Computed values

Q: What does SOGGA give for PdSiTe (Pca2₁)?
A: The lowest optical-branch frequency at the BZ center (negative for an imaginary mode) is 85.26 cm-1.

Q: What does MACE-MPA-0 (machine-learned potential) give for Sc₂Cu₉Ga (P4/mmm)?
A: The lowest optical-branch frequency at the BZ center (negative for an imaginary mode) is 60.96 cm-1.

Task: estimate the PET-OMat-S+D3(BJ) (machine-learned potential) result for Sr2Ni3O8 (C2/m).
Answer: lowest optical-branch frequency at the BZ center (negative for an imaginary mode) 135.6 cm-1

Task: estimate the HSE result for Mn₄C₂PSe (P-6m2) (remark: doubtful).
Answer: lowest optical-branch frequency at the BZ center (negative for an imaginary mode) 89.45 cm-1

Q: What does PET-OMAD-S (machine-learned potential) give for Al6O (R-3m)?
A: The lowest optical-branch frequency at the BZ center (negative for an imaginary mode) is 106.9 cm-1.

Q: What does SevenNet-0 (machine-learned potential) give for Y₈S₃ (R-3m)?
A: The lowest optical-branch frequency at the BZ center (negative for an imaginary mode) is 22.68 cm-1.

Task: estimate the MACE-MPA-0 (machine-learned potential) result for Pd₂Au₂Sn (P3m1).
Answer: lowest optical-branch frequency at the BZ center (negative for an imaginary mode) 51.87 cm-1

Task: estimate the MACE-MPA-0 (machine-learned potential) result for CoGa₂ (Fddd).
Answer: lowest optical-branch frequency at the BZ center (negative for an imaginary mode) 67.20 cm-1